{"formula": "Ba2PdAuAl4", "sg": "Amm2", "case": "neutral Ba vacancy (19-fold site), 32-atom cell, from the pure elements", "xc": "r2SCAN meta-GGA", "formation energy [eV]": 2.46}
{"formula": "Ni₂B", "sg": "Fm3̄m", "case": "neutral Ni on the B site, 24-atom supercell, B-rich conditions", "xc": "PET-OMAD-S (machine-learned potential)", "formation energy [eV]": 4.11}
{"formula": "TlYP₂Se₆", "sg": "P2₁", "case": "neutral missing Se atom (site 5 of 6), 40-atom supercell, elemental reference states", "xc": "GGA-PBEsol", "formation energy [eV]": 1.26}
{"formula": "Nb₃ZrMg₄N₈", "sg": "R3̄m", "case": "neutral missing Mg atom (site 1 of 2), 32-atom supercell, elemental reference states", "xc": "GGA-PBEsol", "formation energy [eV]": 3.01}